compound  system  functional  remark  result
C2H6 adsorbed on Si(100)-(2×1), with one Cl on each dimer atom  coverage 0.85 per nm², intact  r2SCAN+rVV10  -  net Bader charge of the adsorbate 0.00 e; shift in the local vacuum level above the surface upon adsorption -0.02 eV
SiMe3(OMe) adsorbed on amorphous SiO2 with 2.1 OSiMe3 and 2.1 OH per nm²  adsorbed without dissociation, 0.69/nm²  r2SCAN+rVV10  one small patch, and a learned potential made the glass  net Bader charge of the adsorbate 0.04 e; shift in the local vacuum level above the surface upon adsorption -0.30 eV
low-density amorphous InGaZnO₄ (5.53 g/cm³)  O atom (bonded to 3 In; 3.61 Å from the defect) at interstitial H (charge -1; as a hydroxyl; nearest metals Ga at 2.4 Å, In at 2.6 Å, In at 2.8 Å, Ga at 2.8 Å and In at 2.8 Å)  DFT-r2SCAN  not checked against measurements; a learned potential made the glass; the structure isn't a minimum in HSE06; metals trap two of the electrons, and in HSE06 such forms are almost never as stable as charge +1; includes a lasting rearrangement of the glass; without the cell's charged background, about 0.2 eV higher per unit of positive charge; with the core hole its sign may differ  initial-state ΔBE(O 1s) vs. the O mean in the defect-free film -0.89 eV; O 1s binding energy shift in the initial-state approximation, relative to the same atom without the defect -0.59 eV
monoclinic HfO₂(1̄11) hydroxylated to 2.3 bridged and 2.3 terminal OH groups/nm²  Cl atom (in Cl3Zr; bonded to Zr, and to Hf of the surface; Cl-Zr 2.61 Å, Cl-surface Hf 2.71 Å) of the adsorbed product of the step O-H* + ZrCl4 → O-ZrCl3* + HCl, surface coverage 0.76 nm⁻²  HSE06 ΔSCF on r2SCAN+rVV10 geometries  its lab check passed, but had no case like this; the product may have lower forms  EB(Cl 2p3/2) (adsorbate-free surface E_vac = 0, calibrated to one experimental line) 203.53 eV
amorphous Al2O3 with 7.2 OH per nm²  reaction O-[C3H7Cl2Si]* + MoO2Cl2 → O-MoOCl2(O[C3H7Cl2Si])* at a full inhibitor layer of trichloro(propyl)silane (bound by Si(nPr)Cl3 + H* → SiC3H7Cl2* + HCl; 2.7 per nm²), 1.11 nm² cell, gas at 10 Pa  transition-state theory on r2SCAN+rVV10  not checked against measurements; an unconfirmed saddle; one patch of a glass that a learned potential made; the slab has a lower form; with estimated vibrations  log10 of the prefactor of the reaction from the adsorbed state in s⁻¹ at 400 °C 11.4; log10(k/s⁻¹) from the adsorbed state at 400 °C 3.9
amorphous 4:2:3 indium-gallium-zinc oxide  O atom (bonded to 1 In, 1 Ga and 2 Zn; 3.84 Å from the defect) at interstitial H (charge -1; as a hydroxyl; nearest metals Zn at 2.4 Å, Ga at 2.5 Å, Zn at 3.0 Å, In at 3.2 Å and Ga at 3.3 Å)  HSE06 on r2SCAN geometries  such values missed their lab check; a learned potential made the glass; it may ionize in a larger cell; metals trap two of the electrons, and in HSE06 such forms are almost never as stable as charge +1; includes a lasting rearrangement of the glass  ¹⁷O quadrupolar coupling constant C_Q 1.84 MHz
the transition state of the gas-phase reaction MoCl5 + Si(OOH)(OSiH3)3 → Mo(OOSi(OSiH3)3)Cl4 + HCl  doublet path; second reactant: a molecular model of a hydroperoxide; surface modeled: silica  ωB97X-D3(BJ)  another of the model's groups binds in the highest saddle, which may lie too low  length of the forming H–Cl bond 1.50 Å; Mayer bond order of the incipient H···Cl bond 0.58
Mo(110) (clean surface)  surface Mo atom (bonded to H and 10 Mo, and to C of the adsorbate; 0.2 Å above the adsorbate-free surface's top heavy atom) beside intact adsorbed InMe3, surface coverage 0.89 nm⁻²  r2SCAN ΔSCF on r2SCAN+rVV10 geometries  its lab check passed, but had no case like this; partly dissociated, with a bond stretched by over 18%; at best metastable, as a reacted form is lower  binding energy Eb of the molybdenum 3d5/2 level with respect to the Fermi energy after calibration to one experimental line 227.97 eV; Mo 3d5/2 binding energy shift relative to the substrate peak 0.07 eV; initial-state component of the Mo 3d5/2 binding energy shift with respect to the substrate line 0.19 eV; final-state term of ΔEB(Mo 3d5/2) relative to the substrate peak -0.12 eV
CCHCHCO(a) → CCHCHC(a) + O(a) on the Rh(211) facet  -  r2SCAN+rVV10//rev-vdW-DF2  the same calculation in rev-vdW-DF2 missed its lab check; the slab's lower magnetic state isn't used  activation energy from the adsorbed reactant 0.93 eV
Ir(111) (clean surface)  C atom (in CO; bonded to O, and to Ir of the surface; one of 2 alike) of reacted CoCp(CO)2 (split into C5H5Co (on Ir) and 2 × CO (on Ir)), surface coverage 0.98 nm⁻²  PBEsol ΔSCF on r2SCAN+rVV10 geometries  not checked against measurements; other products may be lower  C 1s CLS (ref. C bonded to O and Co in gaseous Co(C5H5)(CO)2, work function of the adsorbate-free surface added) -1.02 eV